When Al_Si (site 1 of 3) in ordered Sn0.5Si0.5C in P3m1, No. 156 (on 1 of 9 sublattice sites) is calculated with GGA-PBEsol, the substitutional energy is 0.8 eV.
When N_O (site 3 of 3) in ordered Sn0.75Ge0.25O2 in Immm, No. 71 (on 1 of 16 sublattice sites) is calculated with GGA-PBE (remark: doubtful: it includes the strain energy of another functional's geometry), the substitutional energy is 4.1 eV.